{"formula": "CaGe₂Pt₄", "sg": "P4₂/mnm, tetragonal", "case": "neutral germanium interstitial (Geᵢ), supercell of 28 atoms", "xc": "HSE", "average DOS within approximately ±0.4 eV of the Fermi level [states/eV per atom]": 0.301}
{"formula": "AlAu₅Mn", "sg": "P4/mmm, tetragonal", "case": "neutral manganese-on-aluminum antisite (Mn_Al), supercell of 28 atoms", "xc": "r2SCAN+rVV10", "average DOS within approximately ±0.4 eV of the Fermi level [states/eV per atom]": 0.314, "electron spin polarization in an energy window around E_F [%]": 0.99, "total spin magnetic moment of the cell [μ_B]": 4.065, "maximum spin magnetic moment on a single atom [μ_B]": 4.491}
{"formula": "Cu₂MnPb₃Sc₃", "sg": "Amm2, orthorhombic", "xc": "r²SCAN", "average DOS within approximately ±0.4 eV of the Fermi level [states/eV per atom]": 0.446, "electron spin polarization in an energy window around E_F [%]": -45.25, "maximum spin magnetic moment on a single atom [μ_B]": 3.808}
{"formula": "CoCuP₂Sr₂", "sg": "P6̄m2, hexagonal", "case": "neutral vacancy on the strontium sublattice (V_Sr), supercell of 24 atoms", "xc": "HSE12s", "average DOS within approximately ±0.4 eV of the Fermi level [states/eV per atom]": 0.176, "electron spin polarization in an energy window around E_F [%]": 18.39, "maximum spin magnetic moment on a single atom [μ_B]": 1.849}
{"formula": "Co₄Cu₃Ni", "sg": "R3̄m, rhombohedral", "case": "neutral nickel-on-copper antisite (Ni_Cu), supercell of 32 atoms", "xc": "r²SCAN", "average DOS within approximately ±0.4 eV of the Fermi level [states/eV per atom]": 0.815, "electron spin polarization in an energy window around E_F [%]": -66.67, "total spin magnetic moment of the cell [μ_B]": 32.09, "maximum spin magnetic moment on a single atom [μ_B]": 1.969}
{"formula": "Ba₃FeN₃", "sg": "P6₃/m, hexagonal", "case": "substitutional boron impurity at the nitrogen site (B_N), sublattice concentration 1/12", "xc": "GGA-PBEsol", "average DOS within approximately ±0.4 eV of the Fermi level [states/eV per atom]": 0.391, "electron spin polarization in an energy window around E_F [%]": 7.90, "total spin magnetic moment of the cell [μ_B]": 1.827, "maximum spin magnetic moment on a single atom [μ_B]": 1.331}
{"formula": "AgAl₃Ge₂La₃", "sg": "P31m, trigonal", "case": "neutral vacancy on the germanium sublattice (V_Ge), supercell of 27 atoms", "xc": "r2SCAN+D3(BJ)-ATM+SOC", "average DOS within approximately ±0.4 eV of the Fermi level [states/eV per atom]": 0.478}
{"formula": "Ag₁₂GaZn₃", "sg": "P4/mmm, tetragonal", "case": "neutral vacancy on the silver sublattice (V_Ag) (site 4 of 5), supercell of 32 atoms", "xc": "DFT-LDA", "average DOS within approximately ±0.4 eV of the Fermi level [states/eV per atom]": 0.281}
{"formula": "Au₄Ta", "sg": "C2/m, monoclinic", "case": "neutral hydrogen interstitial defect (Hᵢ), supercell of 30 atoms", "xc": "HISS", "average DOS within approximately ±0.4 eV of the Fermi level [states/eV per atom]": 0.424}
{"formula": "Al₃CuY₃", "sg": "P1̄, triclinic", "xc": "GGA-PBEsol", "average DOS within approximately ±0.4 eV of the Fermi level [states/eV per atom]": 0.889}
{"formula": "GaNi₂Ti₂", "sg": "P4/mbm, tetragonal", "xc": "DFT-LDA", "average DOS within approximately ±0.4 eV of the Fermi level [states/eV per atom]": 0.670}
{"formula": "BaLaSi₂Zn₂", "sg": "P3̄m1, trigonal", "xc": "WC", "average DOS within approximately ±0.4 eV of the Fermi level [states/eV per atom]": 0.514}
{"formula": "Bi₃Ga₃Zr₁₀", "sg": "P6̄2m, hexagonal", "case": "substitutional tantalum impurity at the zirconium site (Ta_Zr) (next to 3 Bi, 3 Ga and 2 Zr), doped with 10% tantalum", "xc": "DFT-LDA", "average DOS within approximately ±0.4 eV of the Fermi level [states/eV per atom]": 0.674}
{"formula": "CoMoRhTa", "sg": "Fmmm, orthorhombic", "xc": "GGA-PBEsol", "average DOS within approximately ±0.4 eV of the Fermi level [states/eV per atom]": 0.864, "G_H [GPa]": 88.52, "polycrystalline Young's modulus (Hill) [GPa]": 239.2, "highest Gamma-point phonon wavenumber of the calculated cell [cm⁻¹]": 259.5, "E_mix (ref. Mo₂RhCo and Ta₂RhCo, both Pmmm) [meV atom⁻¹]": -12.46, "Poisson's ratio ν_H in the Hill approximation": 0.351}
{"formula": "Al₃GeV₁₂", "sg": "Pmmm, orthorhombic", "case": "neutral vacancy on the vanadium sublattice (v_V) (site 3 of 5), supercell of 32 atoms", "xc": "GGA-PBEsol", "average DOS within approximately ±0.4 eV of the Fermi level [states/eV per atom]": 1.291}
{"formula": "Ag₃CrSe₄", "sg": "P4̄3m, cubic", "xc": "r²SCAN", "average DOS within approximately ±0.4 eV of the Fermi level [states/eV per atom]": 0.541, "electron spin polarization in an energy window around E_F [%]": 34.67, "maximum spin magnetic moment on a single atom [μ_B]": 2.125}
{"formula": "AsC₂Hf₄Sn", "sg": "P6̄m2, hexagonal", "xc": "MS-B86bl", "average DOS within approximately ±0.4 eV of the Fermi level [states/eV per atom]": 0.322}
{"formula": "FeSi-type SiTc", "case": "neutral silicon-on-technetium antisite (Si_Tc), supercell of 32 atoms", "xc": "GGA-PBEsol", "average DOS within approximately ±0.4 eV of the Fermi level [states/eV per atom]": 0.625}
{"formula": "Y2V2O7", "sg": "Fd-3m", "case": "Ta substituting for V, 1 in 8", "xc": "r²SCAN", "remark": "doubtful: the average over energy may be far from the value at the Fermi level itself, and can even change the other way", "average DOS within approximately ±0.4 eV of the Fermi level [states/eV per atom]": 0.182}
{"formula": "Pt₁₂TaY₃", "sg": "P4/mmm, tetragonal", "case": "neutral vacancy on the platinum sublattice (V_Pt) (site 2 of 5), supercell of 32 atoms", "xc": "r²SCAN", "average DOS within approximately ±0.4 eV of the Fermi level [states/eV per atom]": 0.460}
{"formula": "Fe₄Ni₅Pt₃", "sg": "Amm2, orthorhombic", "case": "neutral vacancy on the platinum sublattice (V_Pt) (next to 6 Fe and 6 Ni), supercell of 24 atoms", "xc": "r²SCAN", "average DOS within approximately ±0.4 eV of the Fermi level [states/eV per atom]": 0.772, "electron spin polarization in an energy window around E_F [%]": -61.36, "total spin magnetic moment of the cell [μ_B]": 34.96, "maximum spin magnetic moment on a single atom [μ_B]": 3.296}
{"formula": "CrCuInS₄", "sg": "Imma, orthorhombic", "xc": "r²SCAN", "average DOS within approximately ±0.4 eV of the Fermi level [states/eV per atom]": 0.512, "electron spin polarization in an energy window around E_F [%]": 47.65, "maximum spin magnetic moment on a single atom [μ_B]": 2.826}
{"formula": "Hf4SnSe8Te2", "sg": "P3m1", "case": "As substituting for Te (site 1 of 2), 1 in 6", "xc": "rev-vdW-DF2", "average DOS within approximately ±0.4 eV of the Fermi level [states/eV per atom]": 0.158}
{"formula": "HfTi2VN4", "sg": "P4mm", "case": "Sn substituting for Ti (site 1 of 2), 1 in 8", "xc": "MS-B86bl", "remark": "doubtful: the cells may be in different spin or electronic states, so their differences needn't come from the stated change", "average DOS within approximately ±0.4 eV of the Fermi level [states/eV per atom]": 0.412}